Calculated properties

When F6LiPbRb (P-31c, no. 163) is calculated with r2SCAN+rVV10, the calculated energy band gap is 4.43 eV.

We ran r²SCAN on a (11-21)-oriented Bi2CoZr6 surface (P-62m, no. 189) (spin-unpolarized) and found that its surface formation energy is 1.48 J/m².